Calculated properties

Q: What does DFT-PBEsol give for Nb2CuSn in P4/mmm?
A: The electrical resistivity at 300 K is 15.8 μΩ cm.

Q: What does RS-DDH give for SrLi2GeS2Se2 in C2 (-2% biaxial strain in the (001) plane)?
A: The calculated lowest direct band-gap energy E_dir is 3.010 eV.